NaTlS2 [C2/m] | PET-MAD-S 1.6 (machine-learned potential) | B_0 49 GPa
Nb3Ru4In [R-3m], Sc substituting for Nb (8-fold site), 1 in 12 | r²SCAN | substitution energy -1.61 eV
ZrMoSeTe3 [P3m1], neutral Zr-on-Mo antisite, 24-atom cell | TM | density of states N(E) averaged over approximately E_F ± 0.4 eV 0.625 states/eV per atom
Mg2Zr2Ti [I4/mmm] | HSE12s | density of states N(E) averaged over approximately E_F ± 0.4 eV 0.564 states/eV per atom
NbVFe2 [P4/mmm] | r2SCAN-L | magnetic moment 0.17 μB/atom
HfTiSe2Te2 [P3m1] | r2SCAN+D3(BJ)-ATM | density of states N(E) averaged over approximately E_F ± 0.4 eV 0.367 states/eV per atom
Ti2CN [P-1], substitutional O on the C site (O_{C}) (site 1 of 2), 1 in 6 | r²SCAN | density of states N(E) averaged over approximately E_F ± 0.4 eV 0.354 states/eV per atom
Hf2VGe2 [P4/mbm] | PET-OMat-S (machine-learned potential) | G_VRH 85.99 GPa | E_Hill 215.5 GPa | elastic tensor component C11 236.9 GPa | elastic tensor component C12 125.5 GPa | elastic tensor component C13 87.68 GPa | elastic tensor component C33 235.6 GPa
AgCu3Al12 [Fmmm], substitutional Mn on the Cu site (Mn_{Cu}) (next to 4 Ag and 8 Al), 1 in 6 | r²SCAN | density of states N(E) averaged over approximately E_F ± 0.4 eV 0.312 states/eV per atom | degree of spin polarisation around E_F -9.62 % | total spin moment m_s of the cell 3.497 μB | largest single-site spin moment (m_max) 3.538 μB
BaSrAg6In [P3m1] | PET-MAD-S 1.6 (machine-learned potential) | formation energy from the elements -0.21 eV/atom
Cd3Hg3S5Te [P3m1], neutral native Cd interstitial (Cd_{i}), 36-atom cell, from the pure elements | r2SCAN+D3(BJ)-ATM+SOC (remark: doubtful: it includes the strain energy of another functional's geometry) | defect formation energy 0.57 eV
CaPS3 [P21/c] | r2SCAN50 | calculated largest energy gap near the Fermi level 7.051 eV | calculated E_LUMO − E_HOMO 7.051 eV